At the DFT-r2SCAN level, In on Hf's site in amorphous Hf41Si11N48 (mean over sites) (remark: not checked against measurements; a learned potential made the glass; some hops differ from the host atom's; sites were chosen for an easy hop of the host's atom) shows a binding energy to a neighbouring Hf vacancy (positive if they attract) of 0.00 eV. At the RPBE on r2SCAN geometries level, substitutional Y on the Hf site in amorphous Hf41Si11N48 (mean value over the sites sampled) (remark: not checked against measurements; a learned potential made the glass; sites were chosen for an easy hop of the host's atom) shows a binding energy to a neighbouring Hf vacancy (positive if they attract) of 0.20 eV, a barrier to hop into a neighbouring Hf vacancy of 1.23 eV and an activation energy of the vacancy hop relative to Hf's own (barrier difference less binding) of -0.62 eV.